When Rh₃PtGa₂ (#10) is calculated with SevenNet-l3i5 (machine-learned potential), the lowest optical phonon frequency at Γ (imaginary shown as negative) is 60.69 cm-1.